Computed values

compound & system & theory & remark & result \\
\hline
the reaction CH3NH* → CH3N* + H* on Ru(10-15) & - & r²SCAN+rVV10//rev-vdW-DF2 & not checked against measurements & ΔE$_{r}$ (each adsorbed species calculated separately) -0.27 eV \\
α-quartz SiO2(0001) with 9.7 F per nm² & etch step (*O)2SiF2 + ClF3(g) → (*O)SiF3 + *OClF2 (ClF3 breaking the Si-O back bond), 1.44 nm² cell & r²SCAN+rVV10 & not checked against measurements; other bonds change too & reaction energy from the separated reactants to the product 0.40 eV \\
surface reaction HCOOH_ads → COOH_ads + H_ads on Mo(110) with 8.9 × 10¹⁴ cm⁻² of preadsorbed Cl & 1.12 nm² cell & r²SCAN+rVV10//rev-vdW-DF2 & not checked against measurements; the layer rearranges into a higher form than its reference, and a lower one may exist & ΔE$_{r}$ (each adsorbed species calculated separately) -0.17 eV \\
clean Cu(111) & reaction [C2H3O2]* + AlMe3 → Me* + [C2H3O2]AlMe2* (AlMe3 = trimethylaluminium) at a full inhibitor layer of acetic acid (bound by AcOH → C2H3O2* + ½ H2; 6.7 per nm²), 1.48 nm² cell & optB88-vdW//r²SCAN+rVV10 & not checked against measurements & ΔE$_{r}$ for forming the adsorbed products from the non-interacting reactants -1.51 eV \\
elementary step BHOC(CF$_{3}$)(CHC(CF$_{3}$)(O))* → BH* + hfac* over Rh(111) & hfac: hexafluoroacetylacetonate & r²SCAN+rVV10//rev-vdW-DF2 & not checked against measurements; the slab's lower magnetic state isn't used & ΔE$_{r}$ (each adsorbed species calculated separately) 0.67 eV \\
TiN(100) (clean surface) & reaction MoO2Cl2 → MoO2Cl* + Cl* at a full inhibitor layer of diethyl sulfide (bound by Et2S → C2H5S* + C2H5*; 2.2 per nm²), 1.78 nm² cell & optB88-vdW//r²SCAN+rVV10 & not checked against measurements & ΔE$_{r}$ for forming the adsorbed products from the non-interacting reactants -2.93 eV \\
amorphous Si3N4 & reaction Si-N + HCl → Si-Cl + H-N of one molecule with one Si-N bond, at one 1.8 Å bond picked as typical, with the attacked Si bonded to 4 N, and the leaving N to 3 Si at angles of 100° and 135° to the bond & rev-vdW-DF2 on r²SCAN+rVV10 geometries & the same calculation in r2SCAN+rVV10 missed its lab check on reaction energies; a learned potential made the glass; other bonds change too; the molecule splits at another bond first & E(product) − E(empty glass) − E(free molecule) 1.38 eV \\
clean silicon (100) surface with p(2×2) ordering of buckled dimers & reaction SiH3Me → SiH2Me* + H* (SiH3Me = methylsilane), 1.18 nm² cell & HSE06-D3(BJ)//r²SCAN+rVV10 & not checked against measurements & ΔE$_{r}$ for forming the adsorbed products from the non-interacting reactants -2.43 eV \\
the reaction SiBr2N(CH3)2* → N(CH3)2* + SiBr2* on Si-terminated tetragonal MoSi2(112) & - & RPBE//rev-vdW-DF2 & not checked against measurements & ΔE$_{r}$ (each adsorbed species calculated separately) -0.23 eV \\
a-HfO$_{2}$ with a surface OH coverage of 6.7 per nm² & reaction O-H* + Ru(EtCp)2 → O-Ru(EtCp)* + EtCpH (Ru(EtCp)2 = bis(ethylcyclopentadienyl)ruthenium) at a full inhibitor layer of (dimethylamino)trimethylsilane (bound by SiMe3(NMe2) + H* → SiC3H9* + C2H7N; 2.5 per nm²), 1.19 nm² cell & ωB97M-V//r²SCAN+rVV10 & not checked against measurements; one patch of a glass that a learned potential made & reaction energy to the fully separated products, referenced to the separated reactants 1.54 eV \\
elementary step MoO$_{2}$(NH$_{2}$)Cl* → MoO$_{2}$(NH$_{2}$)* + Cl* on β-Mo$_{2}$N(001) (Mo/N termination) & - & RPBE//rev-vdW-DF2 & this method puts whole depositions too far uphill & ΔE$_{r}$ (each adsorbed species calculated separately) 0.44 eV \\